Calculations on triclinic Zn3P2O8 (space group P-1, no. 2) (uniaxial [010] strain of -2.25%) with evGW0@PBEsol (remark: doubtful: the pseudopotential, basis or grid may have caused an error) yield a theoretical E_g of 6.20 eV.

With HSE03, we obtain for tetragonal Ba2Ca2AsBiS (space group I4mm, no. 107) a theoretical E_g of 0.87 eV.

With GGA-PBEsol, we obtain for cubic BaPbTaNbO6 (space group F-43m, no. 216) a theoretical E_g of 0.00 eV.

With HSE06 hybrid DFT, we obtain for GaAl2P2As (space group P3m1) a theoretical E_g of 2.00 eV.

Calculations on Pb3SrTa2O9 (space group P-3m1) with MS1 yield a theoretical E_g of 2.91 eV.

Calculations on rhombohedral Ga2Al5P7 (space group R3m, no. 160) with HSE06 hybrid DFT yield a theoretical E_g of 2.23 eV.

With HSE06 hybrid DFT, we obtain for tetragonal ordered BeS0.5Se0.5 (space group I-42d, no. 122) (biaxially strained by -2% in the (100) plane) a theoretical E_g of 3.48 eV.

Calculations on ScMnPt2 (space group P4/mmm) (-1.2% biaxial strain in the (001) plane) with TM yield a theoretical E_g of 0.00 eV.